Computed values

Task: estimate the DFT-HSE06 result for V_O in a-In-Si-Zn-O (In:Si:Zn = 3:1:2) (averaged over sites) (remark: a learned potential made the glass; probably too shallow; leaves out levels buried in the valence band, so may be too shallow; some of its traps are shallow in r2SCAN, and may ionise in a larger cell).
Answer: filled Kohn-Sham defect level relative to the conduction band minimum (charge 0) -1.24 eV